Computed values

Compound; Functional; Remark; BDE at 0 K [eV]
gas-phase bond fission of RhF₂ yielding RhF + F; ωB97M-V//ωB97X-D3(BJ); not checked against measurements; 4.31